Co2NiAg (space group R3m)
functional: EAM (force field)
bulk modulus: 141 GPa

MnFeNi2 (space group Pmmm)
functional: SevenNet-l3i5 (machine-learned potential)
bulk modulus: 141 GPa